Calculated properties

AbC/AbC-stacked SnSSe over PtSe2 (Se, Sn and S planes from the bottom up), atomic planes listed from the bottom, A/B/C for anions, layers strained to share one in-plane unit cell | rev-vdW-DF2 (remark: not checked against measurements) | electrostatic potential step (vacuum above minus below) -200.3 mV | interlayer shear mode of rigid layers 18.9 cm-1 | interlayer breathing mode of rigid layers 26.2 cm-1
PtSSe-on-PtS2 bilayer, AbC BcA stacked, with the PtSSe layer ordered Se-Pt-S upward, atomic planes listed from the bottom, A/B/C for anions, layers strained to share one in-plane unit cell | optB86b-vdW (remark: not checked against measurements) | electrostatic potential step (vacuum above minus below) -540.5 mV | interlayer shear mode of rigid layers 13.6 cm-1 | interlayer breathing mode of rigid layers 28.8 cm-1
ZrSSe(Se-Zr-S)/PtSe2, halfway between AbC AcB and AbC BaC, ZrSSe on top and its atoms listed from the bottom, atomic planes listed from the bottom, A/B/C for anions, layers strained to share one in-plane unit cell | HSE06-D3(BJ) on r²SCAN+rVV10 geometries (remark: not checked against measurements) | electrostatic potential step (vacuum above minus below) 63.3 mV
bilayer of GaSe-type Ga2SeTe (Se-Ga-Ga-Te from the bottom) on ZrSe2 in AbC AbbA stacking, atomic planes listed from the bottom, A/B/C for anions, layers strained to share one in-plane unit cell | optB86b-vdW (remark: not checked against measurements; rough, as the gap is nearly or fully closed) | electrostatic potential step (vacuum above minus below) 408.7 mV | interlayer shear mode of rigid layers 16.4 cm-1 | interlayer breathing mode of rigid layers 28.0 cm-1
AbbA CbA-stacked ZrSSe/GaSe heterobilayer with ZrSSe on top (Se-Zr-S from the bottom), atomic planes listed from the bottom, A/B/C for anions, layers strained to share one in-plane unit cell | optB86b-vdW (remark: not checked against measurements) | electrostatic potential step (vacuum above minus below) -65.3 mV | interlayer shear mode of rigid layers 17.4 cm-1 | interlayer breathing mode of rigid layers 30.1 cm-1
heterobilayer of ZrSSe over ZrSe2, stacked AbC CaB, with atomic planes S, Zr, Se from the bottom up in the upper layer, atomic planes listed from the bottom, A/B/C for anions, layers strained to share one in-plane unit cell | HSE06-D3(BJ) on r²SCAN+rVV10 geometries (remark: not checked against measurements) | electrostatic potential step (vacuum above minus below) -64.3 mV
ZrSSe(Se-Zr-S)/HfSe2, halfway between AbC AcB and AbC BaC, ZrSSe on top and its atoms listed from the bottom, atomic planes listed from the bottom, A/B/C for anions, layers strained to share one in-plane unit cell | HSE06-D3(BJ) on r²SCAN+rVV10 geometries (remark: not checked against measurements) | electrostatic potential step (vacuum above minus below) 44.2 mV
a bilayer of SnSSe (Se-Sn-S from the bottom) on SnS2 in AbC CbA stacking, sites lettered from the bottom, anions in capitals, strained to a common lattice | optB86b-vdW (remark: not checked against measurements) | electrostatic potential step (vacuum above minus below) -354.9 mV
bilayer of GaSe-type GaInSe2 (Se-Ga-In-Se from the bottom) on SnSe2 in AbC BaaB stacking, atomic planes listed from the bottom, A/B/C for anions, layers strained to share one in-plane unit cell | rev-vdW-DF2 (remark: not checked against measurements) | electrostatic potential step (vacuum above minus below) -190.7 mV | interlayer shear mode of rigid layers 14.2 cm-1 | interlayer breathing mode of rigid layers 24.2 cm-1
bilayer of GaSe-type Ga2SSe (S-Ga-Ga-Se from the bottom) on SnS2 midway between AbC AbbA and AbC BccB stacking, atomic planes listed from the bottom, A/B/C for anions, layers strained to share one in-plane unit cell | HSE06-D3(BJ) on r²SCAN+rVV10 geometries (remark: not checked against measurements) | electrostatic potential step (vacuum above minus below) 226.6 mV
bilayer of GaSe-type Ga2SSe (S-Ga-Ga-Se from the bottom) on H-MoTe2 in AbA CaaC stacking, atomic planes listed from the bottom, A/B/C for anions, layers strained to share one in-plane unit cell | optB86b-vdW (remark: not checked against measurements) | electrostatic potential step (vacuum above minus below) 289.4 mV | interlayer shear mode of rigid layers 12.9 cm-1 | interlayer breathing mode of rigid layers 24.9 cm-1